DFT results

* GaSi3C3N in Amm2: DFT-r2SCAN magnetic moment 0.00 μB/atom
* CaIrZn in Cmcm: DFT-r2SCAN calculated band gap 0.00 eV
* Cs2CaMgCl6 in Fm-3m: r2SCAN+rVV10 hole self-trapping energy 0.71 eV, single-particle level of the hole polaron measured from the VBM 2.27 eV
* AlGeVO5(010) in Pnma: DFT-r2SCAN ionisation energy 6.46 eV
* TlNbB2O6 in Pna21: DFT-r2SCAN incompressibility 38 GPa
* Na3Li(C2O4)2 in P-1: r2SCAN+rVV10 hole self-trapping energy 1.36 eV, single-particle level of the hole polaron measured from the VBM 3.38 eV
* CoAsO4 in P3121: r2SCAN+U shear modulus of elasticity 11 GPa, Young's modulus 30 GPa
* fcc Fe(111): DFT-r2SCAN r²SCAN ΔE_ads(F) -1.45 eV
* MgCdBe2Te4 in Pc: r2SCAN+rVV10 incompressibility 49 GPa
* CaCdZnAs2 in P3m1: DFT-r2SCAN incompressibility 59 GPa
* Li14Zn12N13 in P1: DFT-r2SCAN magnetic moment 0.00 μB/atom
* Sr2MgF6 in I4/mmm: r2SCAN+rVV10 theoretical density 4.44 g/cm^3, E_compound − E_competing phases 56 meV/atom, cohesion energy 5.31 eV per atom
* Os2TiGe in Fm-3m: DFT-HSE06 calculated minimum direct band gap 0.75 eV, calculated band gap including spin-orbit coupling 0.52 eV, theoretical density 14.92 g/cm^3, E_compound − E_competing phases -58 meV/atom
* LaF3 in P63/mmc: DFT-r2SCAN magnetic moment 0.00 μB/atom
* RbLaO2 in R-3m: DFT-r2SCAN incompressibility 71 GPa
* Cs2Li2Ge4Ta2O15 in R32: DFT-HSE06 calculated band gap 5.04 eV
* pseudowollastonite-type SrGeO3 in C2/c: r2SCAN+rVV10 electron band mass 0.45 mₑ
* Ba3Y4O9 in R32: DFT-r2SCAN elongation ratio of the Wulff shape 1.05, flatness of the equilibrium crystal habit 1, Wulff area ratio A_{hkl}/A_total for the dominant form 49 %, Wulff-shape surface energy Σγ_hkl A_hkl/ΣA_hkl 0.95 J m-2, E_form (5 nm NP) -3.326 eV per atom, ECS sphericity 0.92
* CaCdSn2As4 in I-4: r2SCANh magnetic moment 0.00 μB/atom
* (CO2)3(BCl3) in R3: r2SCAN+rVV10 hole self-trapping energy 0.37 eV, single-particle level of the hole polaron measured from the VBM 1.23 eV
* Hf6C5(10-1) in C2/m: DFT-r2SCAN E_vac − E_F 3.48 eV
* RhTaO4 in I41md: DFT-HSE06 calculated minimum direct band gap 2.76 eV
* Ca3Y2Te6 in C2/m: derived from HSE06, and from the study of doping limits (r2SCAN+rVV10, against HSE06's band edges) energy difference between the n-type and p-type doping limits 1.26 eV
* BiPaO4 in I41/amd, (111) surface: DFT-r2SCAN surface energy γ 0.72 J m-2
* Ni2RuRe3O11F in Pmma: DFT-r2SCAN theoretical density 8.36 g/cm^3, E_compound − E_competing phases 55 meV/atom, cohesion energy 5.47 eV per atom, DOS at E_F 0.22 per eV per atom
* RbMgAlP2 in P21/c: DFT-r2SCAN heat of formation -0.81 eV per atom
* Co2RuAl3 in P-3m1, (11-20) surface, no spin: DFT-r2SCAN surface energy γ 2.56 J m-2
* MgInPTe in Pmn21: r2SCAN+rVV10 theoretical density 4.27 g/cm^3, E_compound − E_competing phases 56 meV/atom, cohesion energy 3.26 eV per atom
* InCrNbO7(010) in Pca21: band alignment in G0W0 (on r2SCAN's bands) G0W0 ionization potential 9.72 eV, G0W0 electron affinity of the most stable surface 6.00 eV
* In2BiP in I-42d: r2SCAN+rVV10 volume 31.0 Å³ per atom
* Ti2Ir3O10 in Cmmm: DFT-r2SCAN volume 10.6 Å³ per atom
* FeRu3Al4 in Im-3m: DFT-r2SCAN volume 13.1 Å³ per atom